compound  system  functional  remark  H2O uptake energy of the bare film, normalised to the number of charge pairs placed on its faces (negative if favourable) [eV]
polar o-phase (Pca21) Hf0.5Zr0.5O2 (001) film with 6 layers of metal ions and vacuum on both sides  polar axis c, Hf and Zr in alternate planes, at +3% biaxial strain, with 1 × (OH⁻ added on the positive face and H⁺ added on the negative face) per 28 Å² cell  PBEsol on r2SCAN+rVV10 geometries  not checked against measurements; includes the effect of the field from its faces' net charge; rough, as the bare film leaves this phase  -0.287